Formula  Space group  Case  Method  Result
zinc-blende InAs  F-43m  Zr on In's site  r2SCAN+rVV10  nearest-neighbor Zr-As distance (charge state +1) 2.62 angstrom; magnitude of the Zr displacement from its lattice site for defect charge +1 0.11 angstrom
ZB AsGa  -  Zr on the Ga site  DFT (r2SCAN)  nearest-neighbor Zr-As distance (charge state +1) 2.59 angstrom; magnitude of the Zr displacement from its lattice site for defect charge +1 0.17 angstrom; nearest-neighbor Zr-As distance (charge state 0) 2.60 angstrom; magnitude of the Zr displacement from its lattice site for defect charge 0 0.14 angstrom
B3 AlAs  -  Zr on the Al site  hybrid DFT (HSE06)  nearest-neighbor Zr-As distance (charge state +1) 2.56 angstrom; magnitude of the Zr displacement from its lattice site for defect charge +1 0.12 angstrom
In3AlAs4  P-43m  Zr on Al's site, an ordered alloy  hybrid DFT (HSE06)  nearest-neighbor Zr-As distance (charge state +1) 2.61 angstrom; magnitude of the Zr displacement from its lattice site for defect charge +1 0.02 angstrom